Relaxed structures from a DFT study of these cases:
- B on Si's site with added H near the interface of SiO2 on Si(001) (model 2)
- B on Si's site near the interface of SiO2 on Si(001) (model 2)

They can include metastable forms and reference structures, such as a clean host or a free molecule. Learned potentials proposed many of the starting structures, and made any amorphous part.

A periodic cell (BH6O84Si166, charge -1), relaxed in r2SCAN:
257
Lattice="12.1738 0 0 0 12.1738 0 0.0833 -0.0539 29.9199" pbc="T T T"
H 12.116 8.177 0.07
Si 9.068 6.946 0.227
Si 7.026 10.743 0.564
Si 4.106 5.246 0.688
O 7.851 7.932 0.676
Si 0.933 0.407 0.838
O 8.602 5.571 0.941
H 3.523 1.228 1.127
Si 10.057 3.007 1.111
O 3.863 6.798 1.074
Si 11.165 7.755 1.114
Si 4.909 1.753 1.243
Si 0.022 4.095 1.238
O 2.039 11.418 1.164
Si 10.904 11.643 1.28
O 2.983 9.098 1.902
Si 7.32 8.834 1.965
Si 6.138 0.044 2.241
Si 1.133 2.334 2.317
Si 8.732 4.59 2.252
Si 4.734 3.755 2.39
Si 3.539 7.648 2.436
Si 9.912 1.15 2.504
Si 12.057 6.066 2.483
Si 10.997 9.657 2.491
Si 2.509 10.56 2.479
Si 5.586 7.996 3.528
Si 6.737 4.271 3.555
Si 9.039 9.179 3.648
Si 7.919 0.661 3.664
Si 2.955 3.004 3.705
Si 1.798 6.672 3.728
Si 4.344 11.486 3.65
Si 10.274 5.455 3.84
Si 11.644 1.811 3.894
Si 0.639 10.227 3.861
Si 6.127 6.122 4.918
Si 3.674 1.162 5.004
Si 7.289 2.479 5.024
Si 8.49 10.989 5.038
Si 2.391 4.836 5.081
Si 9.656 7.34 5.08
Si 4.929 9.696 5.051
Si 10.972 3.653 5.178
Si 1.223 8.426 5.193
Si 0.057 12.118 5.164
Si 4.293 5.478 6.34
Si 5.461 1.847 6.397
Si 9.108 3.03 6.441
Si 7.858 6.698 6.421
Si 6.701 10.358 6.425
Si 10.338 11.534 6.422
Si 1.9 0.584 6.466
Si 0.613 4.263 6.514
Si 11.527 7.862 6.48
Si 3.095 9.062 6.451
Si 6.089 0.014 7.755
Si 9.743 1.189 7.776
Si 1.287 2.432 7.835
Si 4.829 3.669 7.781
Si 8.501 4.868 7.782
Si 3.643 7.229 7.809
Si 7.275 8.526 7.783
Si 10.945 9.718 7.796
Si 2.484 10.915 7.789
Si 0.022 6.072 7.882
Si 7.921 0.586 9.12
Si 11.596 1.771 9.124
Si 6.678 4.258 9.131
Si 5.455 7.914 9.139
Si 9.11 9.109 9.133
Si 0.637 10.287 9.129
Si 4.277 11.606 9.137
Si 10.331 5.442 9.159
Si 2.995 3.243 9.274
Si 1.904 6.494 9.284
Si 3.652 1.274 10.478
Si 7.305 2.401 10.47
Si 11.025 3.61 10.48
B 2.445 4.866 10.456
Si 6.024 6.079 10.492
Si 9.713 7.295 10.493
Si 1.244 8.454 10.492
Si 4.854 9.767 10.491
Si 8.528 10.941 10.492
Si 0.04 12.113 10.509
Si 0.817 4.311 11.628
Si 4.064 5.409 11.653
Si 9.159 2.97 11.799
Si 7.873 6.71 11.837
Si 11.547 7.92 11.847
Si 6.69 10.362 11.837
Si 1.874 0.573 11.873
Si 5.485 1.798 11.861
Si 3.031 9.168 11.864
Si 10.372 11.498 11.865
Si 1.259 2.487 13.077
Si 4.863 3.69 13.107
Si 8.503 4.819 13.078
Si 12.167 6.024 13.06
Si 3.676 7.276 13.075
Si 9.72 1.138 13.197
Si 7.346 8.587 13.206
Si 10.983 9.71 13.309
Si 2.432 10.939 13.335
Si 6.034 12.127 13.25
Si 11.616 1.821 14.408
Si 10.301 5.421 14.415
Si 1.799 6.735 14.351
Si 3.084 3.029 14.469
Si 6.715 4.264 14.476
Si 5.5 7.923 14.465
Si 7.873 0.516 14.581
Si 9.136 9.157 14.686
Si 4.268 11.491 14.736
Si 0.6 10.346 14.751
Si 2.542 4.973 15.662
Si 7.383 2.448 15.818
Si 10.969 3.604 15.754
Si 6.36 6.188 15.78
Si 9.418 7.099 15.835
Si 3.665 1.279 15.94
Si 12.155 0.161 15.98
Si 1.158 8.341 15.951
Si 4.852 9.541 16.079
Si 8.489 10.978 16.138
O 7.882 6.63 16.396
Si 0.611 4.48 16.926
Si 4.226 6.018 17.003
Si 11.489 7.278 17.109
Si 10.103 0.282 17.219
Si 5.561 1.979 17.174
Si 9.338 2.611 17.155
Si 1.794 0.909 17.323
Si 3.207 8.206 17.268
Si 6.741 9.938 17.514
O 12.13 5.848 17.591
O 5.312 3.311 18.081
O 6.03 0.833 18.224
H 2.152 11.953 18.218
Si 1.455 2.997 18.488
O 11.335 8.072 18.517
O 9.12 3.372 18.626
Si 4.265 4.393 18.677
O 3.002 8.516 18.88
O 2.883 3.604 19.024
Si 6.021 11.593 18.991
O 9.911 10.164 19.161
Si 7.278 8.387 19.331
O 8.834 7.848 19.421
Si 10.493 11.66 19.377
O 6.263 7.107 19.488
Si 10.246 8.643 19.536
O 4.533 11.375 19.614
O 0.474 2.926 19.783
O 12.061 11.675 19.851
O 4.87 4.926 20.083
Si 8.894 3.207 20.223
O 7.067 11.687 20.235
O 7.883 1.979 20.491
Si 2.942 8.323 20.486
H 7.047 9.199 20.549
O 9.649 0.075 20.636
Si 5.379 6.353 20.637
O 2.328 0.028 20.802
O 10.306 2.886 20.942
O 1.445 7.902 20.941
Si 8.116 0.464 21.002
O 8.239 4.496 20.966
O 4.076 7.263 20.986
O 10.976 8.659 20.971
Si 3.655 11.27 20.961
Si 11.889 2.748 21.186
O 3.241 9.734 21.201
Si 0.749 12.1 21.166
Si 12.198 7.904 21.716
O 0.159 1.305 21.764
O 11.714 6.367 21.808
O 6.303 5.986 21.93
O 4.551 11.715 22.225
O 0.115 3.842 22.291
Si 7.34 4.784 22.297
O 0.651 10.973 22.297
H 7.93 0.339 22.451
O 6.593 3.408 22.753
Si 12.008 5.277 22.95
O 0.117 8.622 23.178
O 8.249 5.222 23.574
Si 12.223 10.199 23.561
O 1.152 5.773 23.723
Si 4.598 0.003 23.766
O 4.969 1.569 23.753
O 10.711 10.739 23.797
O 10.814 5.294 24.024
Si 6.116 2.636 24.096
O 3.142 11.913 24.425
Si 9.419 4.788 24.615
O 5.708 11.389 24.622
O 9.542 3.174 24.734
O 7.329 1.845 24.84
O 8.205 10.639 24.778
O 0.966 10.485 24.874
O 3.239 5.221 25.023
O 5.617 6.346 24.972
O 6.325 8.874 24.965
Si 9.726 11.092 25.032
O 5.487 3.737 25.087
O 9.667 0.535 25.235
Si 1.653 5.399 25.197
Si 6.725 10.389 25.357
Si 8.834 1.912 25.451
Si 4.746 5.092 25.511
Si 2.386 10.974 25.495
O 0.981 3.971 25.619
Si 6.048 7.598 25.898
O 3.315 9.706 25.884
O 9.189 5.459 26.075
O 1.276 6.618 26.201
O 10.303 10.176 26.232
O 2.923 2.457 26.567
O 7.376 7.247 26.748
O 0.459 1.553 26.831
Si 1.386 2.908 26.783
O 4.849 7.902 26.938
O 2.149 11.749 26.891
O 8.775 2.226 27.033
O 6.667 10.541 26.986
O 4.73 5.15 27.127
H 3.632 2.641 27.193
Si 8.276 6.02 27.291
Si 3.728 8.998 27.292
O 12.012 8.498 27.5
Si 1.087 7.428 27.596
Si 11.122 9.872 27.581
Si 0.904 0.226 27.686
O 7.302 4.807 27.771
O 2.419 8.299 27.932
O 12.004 11.206 27.855
O 5.425 2.912 28.099
O 1.148 3.692 28.158
Si 5.767 4.504 28.17
O 5.504 0.291 28.28
O 4.416 10.053 28.322
Si 5.835 10.864 28.373
O 9.281 0.149 28.509
O 9.154 6.582 28.535
Si 8.877 1.718 28.55
O 0.918 6.275 28.738
O 10 9.786 28.77
Si 5.86 1.669 29.065
O 1.275 0.731 29.181
O 7.455 1.822 29.306
Si 1.309 4.786 29.317
O 9.877 2.646 29.415
O 5.488 5.127 29.624
Si 9.39 11.091 29.603
O 2.883 4.724 29.762

A periodic cell (BH6O84Si166, net moment 1 μB), relaxed in r2SCAN:
257
Lattice="12.1738 0 0 0 12.1738 0 0.0833 -0.0539 29.9199" pbc="T T T"
H 12.124 8.177 0.079
Si 9.068 6.943 0.224
Si 7.021 10.742 0.559
Si 4.108 5.246 0.688
O 7.855 7.93 0.684
Si 0.931 0.403 0.838
O 8.602 5.569 0.945
H 3.521 1.227 1.136
Si 10.057 3.003 1.109
O 3.872 6.798 1.085
Si 11.164 7.751 1.113
Si 4.908 1.751 1.242
Si 0.022 4.091 1.234
O 2.035 11.414 1.175
Si 10.901 11.64 1.281
O 2.979 9.093 1.917
Si 7.319 8.836 1.962
Si 6.138 0.041 2.24
Si 1.131 2.33 2.317
Si 8.732 4.587 2.252
Si 4.735 3.752 2.389
Si 3.541 7.645 2.442
Si 9.91 1.146 2.506
Si 12.056 6.061 2.482
Si 10.993 9.652 2.491
Si 2.506 10.558 2.486
Si 5.589 7.993 3.537
Si 6.735 4.266 3.556
Si 7.917 0.658 3.667
Si 2.955 3 3.703
Si 1.794 6.664 3.732
Si 9.035 9.177 3.654
Si 4.347 11.485 3.654
Si 10.274 5.451 3.842
Si 11.642 1.808 3.895
Si 0.631 10.223 3.868
Si 6.128 6.118 4.92
Si 3.674 1.159 5.006
Si 7.288 2.476 5.025
Si 8.488 10.986 5.043
Si 2.394 4.829 5.082
Si 9.655 7.336 5.08
Si 4.928 9.693 5.054
Si 10.973 3.65 5.18
Si 1.223 8.419 5.194
Si 0.054 12.114 5.168
Si 4.291 5.476 6.342
Si 5.46 1.845 6.398
Si 9.106 3.029 6.441
Si 7.855 6.697 6.426
Si 6.699 10.358 6.433
Si 10.336 11.533 6.429
Si 1.901 0.585 6.467
Si 0.613 4.262 6.515
Si 11.521 7.86 6.484
Si 3.092 9.061 6.456
Si 6.085 0.013 7.76
Si 9.742 1.19 7.778
Si 1.29 2.43 7.837
Si 4.831 3.666 7.781
Si 8.504 4.868 7.782
Si 3.643 7.225 7.81
Si 7.274 8.523 7.787
Si 10.944 9.713 7.8
Si 2.48 10.91 7.792
Si 0.026 6.07 7.882
Si 7.921 0.588 9.122
Si 11.597 1.775 9.122
Si 6.674 4.26 9.131
Si 5.446 7.917 9.144
Si 9.105 9.111 9.14
Si 0.637 10.29 9.134
Si 4.273 11.61 9.14
Si 10.327 5.446 9.159
Si 2.997 3.247 9.272
Si 1.899 6.498 9.288
Si 3.65 1.277 10.478
Si 7.306 2.406 10.467
Si 11.03 3.614 10.476
B 2.452 4.866 10.454
Si 6.029 6.081 10.492
Si 9.717 7.296 10.495
Si 1.243 8.453 10.497
Si 4.85 9.766 10.497
Si 8.527 10.943 10.495
Si 0.038 12.115 10.508
Si 0.816 4.321 11.624
Si 4.058 5.417 11.653
Si 9.159 2.978 11.795
Si 7.868 6.718 11.839
Si 11.544 7.931 11.85
Si 6.687 10.37 11.838
Si 1.872 0.581 11.87
Si 5.486 1.805 11.859
Si 3.023 9.178 11.871
Si 10.373 11.505 11.864
Si 1.26 2.494 13.072
Si 4.868 3.699 13.1
Si 8.507 4.826 13.073
Si 12.169 6.031 13.057
Si 3.68 7.279 13.078
Si 9.722 1.144 13.192
Si 7.348 8.594 13.207
Si 6.034 12.135 13.25
Si 10.982 9.718 13.311
Si 2.428 10.949 13.337
Si 11.616 1.831 14.405
Si 10.301 5.433 14.411
Si 1.791 6.75 14.351
Si 3.082 3.041 14.465
Si 6.711 4.275 14.475
Si 5.497 7.938 14.466
Si 7.876 0.526 14.578
Si 9.136 9.171 14.688
Si 4.269 11.504 14.734
Si 0.597 10.361 14.753
Si 10.971 3.616 15.747
Si 2.554 4.988 15.655
Si 7.389 2.458 15.811
Si 6.364 6.2 15.779
Si 9.42 7.111 15.833
Si 3.666 1.29 15.935
Si 12.152 0.173 15.981
Si 1.158 8.356 15.953
Si 4.854 9.557 16.081
Si 8.488 10.99 16.141
O 7.886 6.638 16.388
Si 0.615 4.49 16.918
Si 4.228 6.034 17.001
Si 11.49 7.29 17.11
Si 10.104 0.294 17.224
Si 5.566 1.99 17.171
Si 9.339 2.625 17.156
Si 1.795 0.921 17.32
Si 3.209 8.221 17.269
Si 6.741 9.95 17.517
O 12.137 5.858 17.577
O 5.322 3.329 18.064
O 6.029 0.843 18.217
H 2.161 11.965 18.213
Si 1.461 3.008 18.486
O 11.334 8.076 18.517
O 9.117 3.392 18.618
Si 4.273 4.402 18.673
O 3.002 8.525 18.878
O 2.893 3.608 19.009
Si 6.019 11.605 18.992
O 9.914 10.172 19.148
Si 7.279 8.394 19.336
O 8.835 7.857 19.416
Si 10.494 11.665 19.383
O 6.261 7.118 19.487
Si 10.246 8.652 19.537
O 4.531 11.387 19.61
O 0.475 2.946 19.773
O 12.063 11.682 19.847
O 4.875 4.936 20.077
Si 8.894 3.219 20.219
O 7.069 11.697 20.229
O 7.886 1.985 20.474
Si 2.941 8.331 20.487
H 7.05 9.212 20.549
O 9.648 0.077 20.64
Si 5.38 6.362 20.64
O 2.328 0.034 20.795
O 10.308 2.892 20.925
O 1.443 7.913 20.933
Si 8.116 0.474 21.001
O 8.238 4.503 20.966
O 4.073 7.268 20.98
O 10.976 8.671 20.97
Si 3.656 11.279 20.962
Si 11.891 2.761 21.179
O 3.244 9.741 21.197
Si 0.751 12.108 21.165
Si 12.198 7.914 21.716
O 0.163 1.318 21.752
O 11.715 6.378 21.806
O 6.304 5.993 21.929
O 4.553 11.724 22.223
O 0.114 3.854 22.283
Si 7.338 4.787 22.3
O 0.649 10.986 22.298
H 7.924 0.357 22.449
O 6.589 3.412 22.748
Si 12.006 5.287 22.948
O 0.121 8.632 23.176
O 8.246 5.223 23.577
Si 12.222 10.208 23.563
O 1.15 5.778 23.724
Si 4.597 0.008 23.767
O 4.966 1.574 23.754
O 10.709 10.743 23.797
O 10.811 5.299 24.019
Si 6.115 2.64 24.095
O 3.142 11.914 24.424
Si 9.419 4.791 24.616
O 5.708 11.393 24.621
O 9.545 3.177 24.738
O 7.33 1.849 24.835
O 8.204 10.641 24.779
O 0.963 10.492 24.876
O 3.235 5.215 25.026
O 5.61 6.349 24.971
O 6.322 8.876 24.965
Si 9.725 11.095 25.033
O 5.491 3.741 25.089
O 9.666 0.538 25.238
Si 1.65 5.398 25.197
Si 6.724 10.391 25.355
Si 8.833 1.914 25.45
Si 4.743 5.093 25.511
Si 2.385 10.978 25.496
O 0.971 3.973 25.621
Si 6.044 7.599 25.897
O 3.31 9.708 25.887
O 9.191 5.463 26.076
O 1.276 6.617 26.204
O 10.303 10.181 26.234
O 2.917 2.455 26.556
O 7.373 7.247 26.748
O 0.453 1.554 26.839
Si 1.382 2.907 26.779
O 4.848 7.905 26.941
O 2.148 11.753 26.892
O 8.768 2.225 27.034
O 6.664 10.543 26.986
O 4.729 5.152 27.128
H 3.625 2.632 27.184
Si 8.274 6.021 27.288
Si 3.724 8.997 27.292
O 12.01 8.498 27.504
Si 1.086 7.428 27.595
Si 11.123 9.871 27.581
Si 0.902 0.225 27.687
O 7.304 4.807 27.774
O 2.417 8.298 27.936
O 12.004 11.205 27.864
O 5.428 2.912 28.101
O 1.158 3.688 28.16
Si 5.769 4.505 28.168
O 5.5 0.291 28.284
O 4.411 10.053 28.326
Si 5.828 10.864 28.367
O 9.28 0.147 28.512
Si 8.874 1.716 28.549
O 9.151 6.583 28.536
O 0.915 6.276 28.741
O 10 9.782 28.773
Si 5.861 1.67 29.063
O 1.275 0.728 29.186
O 7.455 1.816 29.313
Si 1.309 4.787 29.313
O 9.876 2.642 29.417
O 5.489 5.125 29.625
Si 9.388 11.087 29.599
O 2.878 4.729 29.776

A periodic cell (BH6O84Si166, charge +1), relaxed in r2SCAN:
257
Lattice="12.1738 0 0 0 12.1738 0 0.0833 -0.0539 29.9199" pbc="T T T"
H 12.132 8.172 0.088
Si 9.069 6.933 0.222
Si 7.016 10.735 0.552
Si 4.109 5.24 0.686
O 7.86 7.922 0.691
Si 0.929 0.394 0.837
O 8.603 5.562 0.95
H 3.52 1.218 1.143
Si 10.058 2.994 1.109
O 3.876 6.79 1.094
Si 11.165 7.741 1.113
Si 4.908 1.742 1.238
Si 0.024 4.081 1.229
O 2.03 11.404 1.184
Si 10.898 11.631 1.282
O 2.974 9.082 1.932
Si 7.317 8.832 1.957
Si 6.137 0.031 2.236
Si 1.131 2.32 2.317
Si 8.733 4.577 2.252
Si 4.736 3.742 2.387
Si 3.541 7.634 2.447
Si 9.908 1.135 2.508
Si 12.056 6.049 2.48
Si 10.989 9.641 2.491
Si 2.503 10.549 2.492
Si 5.592 7.984 3.545
Si 6.734 4.256 3.555
Si 7.915 0.648 3.668
Si 2.956 2.989 3.7
Si 1.788 6.649 3.736
Si 9.031 9.169 3.66
Si 4.349 11.477 3.656
Si 10.274 5.44 3.844
Si 11.641 1.8 3.894
Si 0.622 10.213 3.875
Si 6.13 6.106 4.921
Si 3.675 1.149 5.008
Si 7.287 2.466 5.027
Si 8.485 10.977 5.047
Si 2.398 4.815 5.082
Si 9.655 7.325 5.078
Si 4.927 9.683 5.055
Si 10.976 3.64 5.183
Si 1.223 8.406 5.194
Si 0.05 12.104 5.171
Si 4.289 5.469 6.344
Si 5.46 1.839 6.4
Si 9.104 3.023 6.441
Si 7.851 6.691 6.43
Si 6.695 10.353 6.439
Si 10.333 11.526 6.435
Si 1.9 0.581 6.467
Si 0.613 4.256 6.516
Si 11.514 7.854 6.487
Si 3.088 9.055 6.459
Si 6.082 0.006 7.766
Si 9.74 1.185 7.781
Si 1.294 2.423 7.839
Si 4.833 3.659 7.782
Si 8.507 4.862 7.781
Si 3.642 7.216 7.811
Si 7.271 8.514 7.79
Si 10.942 9.703 7.805
Si 2.476 10.901 7.795
Si 0.031 6.063 7.882
Si 7.919 0.587 9.124
Si 11.597 1.774 9.12
Si 6.672 4.259 9.131
Si 5.437 7.915 9.148
Si 9.098 9.11 9.146
Si 0.635 10.288 9.139
Si 4.267 11.609 9.143
Si 10.323 5.447 9.159
Si 2.998 3.247 9.271
Si 1.893 6.498 9.291
Si 3.65 1.275 10.479
Si 7.308 2.407 10.465
Si 11.035 3.614 10.472
B 2.458 4.862 10.453
Si 6.032 6.079 10.492
Si 9.718 7.292 10.498
Si 1.242 8.448 10.503
Si 4.846 9.76 10.504
Si 8.525 10.941 10.499
Si 0.037 12.113 10.508
Si 0.814 4.327 11.62
Si 4.052 5.421 11.653
Si 9.158 2.984 11.792
Si 7.861 6.724 11.841
Si 6.682 10.375 11.84
Si 1.869 0.587 11.868
Si 5.487 1.81 11.859
Si 11.539 7.939 11.852
Si 3.014 9.184 11.879
Si 10.373 11.509 11.863
Si 1.26 2.498 13.07
Si 4.873 3.706 13.095
Si 8.51 4.83 13.071
Si 12.169 6.034 13.054
Si 3.683 7.277 13.084
Si 9.724 1.148 13.188
Si 7.35 8.597 13.211
Si 6.034 12.14 13.25
Si 10.981 9.725 13.314
Si 2.424 10.956 13.341
Si 11.615 1.84 14.403
Si 10.299 5.443 14.407
Si 1.78 6.764 14.354
Si 3.079 3.051 14.463
Si 6.707 4.285 14.476
Si 5.492 7.952 14.469
Si 7.879 0.534 14.575
Si 9.136 9.183 14.69
Si 4.269 11.514 14.732
Si 0.593 10.374 14.755
Si 10.974 3.626 15.741
Si 2.567 5.001 15.65
Si 7.394 2.465 15.806
Si 6.367 6.211 15.779
Si 9.423 7.12 15.832
Si 3.667 1.3 15.931
Si 12.149 0.184 15.983
Si 1.157 8.37 15.956
Si 4.854 9.571 16.084
Si 8.487 11 16.145
O 7.888 6.647 16.382
Si 0.619 4.499 16.91
Si 4.229 6.049 17.001
Si 11.49 7.301 17.111
Si 10.105 0.304 17.23
Si 5.569 1.999 17.169
Si 9.34 2.636 17.157
Si 1.797 0.931 17.317
Si 3.209 8.235 17.272
Si 6.742 9.959 17.521
O 12.144 5.869 17.564
O 5.332 3.347 18.047
O 6.023 0.851 18.214
H 2.171 11.979 18.21
Si 1.467 3.017 18.485
O 11.333 8.08 18.517
O 9.114 3.409 18.61
Si 4.282 4.41 18.671
O 3 8.529 18.876
O 2.904 3.611 18.994
Si 6.016 11.615 18.996
O 9.915 10.177 19.14
Si 7.28 8.4 19.343
O 8.835 7.864 19.412
Si 10.494 11.669 19.391
O 6.26 7.127 19.487
Si 10.246 8.659 19.54
O 4.529 11.39 19.607
O 0.478 2.964 19.764
O 12.064 11.687 19.843
O 4.881 4.944 20.071
Si 8.893 3.229 20.215
O 7.069 11.705 20.227
O 7.889 1.99 20.457
Si 2.938 8.334 20.489
O 9.646 0.079 20.643
Si 5.382 6.369 20.644
H 7.052 9.224 20.551
O 2.328 0.039 20.787
O 10.311 2.897 20.909
O 1.439 7.915 20.927
Si 8.114 0.485 21.001
O 8.236 4.509 20.964
O 4.071 7.271 20.977
O 10.978 8.681 20.969
Si 3.655 11.283 20.962
Si 11.892 2.771 21.173
O 3.242 9.746 21.194
Si 0.753 12.114 21.164
O 0.166 1.328 21.739
Si 12.198 7.92 21.719
O 11.71 6.386 21.809
O 6.306 5.997 21.929
O 4.552 11.727 22.221
O 0.112 3.863 22.275
Si 7.339 4.791 22.302
O 0.65 10.996 22.299
H 7.918 0.376 22.448
O 6.59 3.415 22.748
Si 12.006 5.293 22.949
O 0.127 8.64 23.175
O 8.251 5.225 23.576
Si 12.224 10.215 23.564
O 1.153 5.778 23.721
Si 4.598 0.01 23.767
O 4.969 1.574 23.75
O 10.71 10.746 23.797
O 10.815 5.299 24.023
Si 6.116 2.641 24.095
O 3.144 11.916 24.426
Si 9.422 4.791 24.616
O 5.709 11.391 24.618
O 9.545 3.178 24.742
O 7.332 1.848 24.833
O 8.206 10.641 24.778
O 0.964 10.497 24.878
O 3.237 5.216 25.028
O 5.617 6.345 24.973
O 6.324 8.873 24.964
Si 9.726 11.096 25.033
O 5.491 3.738 25.092
O 9.668 0.538 25.241
Si 1.651 5.394 25.195
Si 6.725 10.389 25.35
Si 8.833 1.914 25.45
Si 4.745 5.092 25.511
Si 2.387 10.978 25.496
O 0.975 3.967 25.616
Si 6.047 7.598 25.897
O 3.311 9.706 25.884
O 9.192 5.463 26.076
O 1.27 6.607 26.206
O 10.304 10.181 26.235
O 2.917 2.439 26.556
O 0.452 1.55 26.842
Si 1.384 2.901 26.773
O 7.373 7.249 26.754
O 4.848 7.901 26.939
O 2.149 11.747 26.897
O 8.763 2.221 27.036
O 6.664 10.541 26.984
O 4.729 5.149 27.13
H 3.63 2.638 27.172
Si 8.274 6.02 27.286
Si 3.723 8.992 27.287
O 12.009 8.492 27.508
Si 1.085 7.423 27.593
Si 11.124 9.867 27.579
Si 0.902 0.22 27.686
O 7.306 4.806 27.778
O 2.417 8.292 27.934
O 12.003 11.2 27.872
O 5.43 2.91 28.103
O 1.164 3.686 28.155
Si 5.771 4.503 28.166
O 5.496 0.287 28.285
O 4.409 10.047 28.326
Si 5.821 10.86 28.357
O 9.279 0.14 28.515
Si 8.871 1.71 28.548
O 9.153 6.577 28.538
O 0.915 6.274 28.746
O 10.001 9.774 28.774
Si 5.861 1.665 29.058
O 1.275 0.721 29.189
O 7.455 1.806 29.318
Si 1.311 4.784 29.306
O 9.875 2.631 29.421
O 5.49 5.12 29.627
Si 9.387 11.078 29.594
O 2.875 4.724 29.785
